DFT results

- polar orthorhombic (Pca21) ZrO2 with Ga on 12.5% of the cation sites and F on 6.25% of the anion sites, stress-free, one quasi-random Zr28Ga4O60F4 cell: LDA mean static permittivity (at fixed strain) 30.0, static permittivity along the long axis a (at fixed strain) 20.6, static permittivity along b (at fixed strain) 26.1, static permittivity along the polar axis c (at fixed strain) 43.3
- gaseous CoCp(C2H4), name: (cyclopentadienyl)(ethylene)cobalt: B2GP-PLYP-D3(BJ)//ωB97X-D3(BJ) (remark: not checked against measurements; spin-contaminated) vertical ionization energy 7.29 eV, adiabatic ionization energy 6.66 eV, vertical electron affinity 0.48 eV, adiabatic electron affinity 1.02 eV, anion vertical detachment energy 1.10 eV